Computed values

Task: estimate the DD-PBE0 on HSE06 geometries result for beryllium at the gallium position paired with zinc at the gallium position (Be_Ga–Zn_Ga) in α-GaN (charge -1, spin 1/2, about C1 symmetry, nucleus: Ga with 4 N at 1.94 to 1.95 Å, 1.95 Å from the atom with the most spin) (remark: the isotropic part lacks core polarization).
Answer: ⁶⁹Ga isotropic hyperfine coupling -95.7 MHz and ⁶⁹Ga anisotropic hyperfine parameter b (A∥ = a + 2b) -1.20 MHz